Computed values

[DFT (LDA)] MgTi3C (space group Pm-3m, #221): lowest optical phonon at the zone centre (negative if imaginary) = 214.9 cm⁻¹
[hybrid DFT (HSE06)] ZnBa2O3 (space group Cmc21, #36): computed band gap = 3.3 eV
[DFT (LDA)] RuNb (space group Cmmm, #65): density of states within about 0.2 eV of the Fermi level = 1.020 states/eV per atom, mean Fermi velocity = 4.191 10⁵ m/s
[hybrid DFT (HSE06)] titanium monosilicide (space group Cmcm, #63) (remark: doubtful: it includes the strain energy of another functional's geometry): formation energy = -0.8 eV/atom [experimental value: TiSi (orthorhombic, Pnma): formation enthalpy -39.2 kcal/mol, or -0.85 eV/atom]
[hybrid DFT (HSE06)] Ga2B4N3P3 (space group C222, #21): computed smallest direct gap = 1.237 eV
[DFT (PBEsol)] CsRbAuBr (space group F-43m): static dielectric constant = 9
[rVV10] PtHfS4 (space group P-3m1, #164), (0001) in-plane biaxial strain of +1%: lowest optical phonon at the zone centre (negative if imaginary) = 28.05 cm⁻¹
[SevenNet-0 (machine-learned potential)] dititanium nitride (space group P63/mmc, #194) (remark: without LO-TO splitting): highest zone-center phonon = 472 cm-1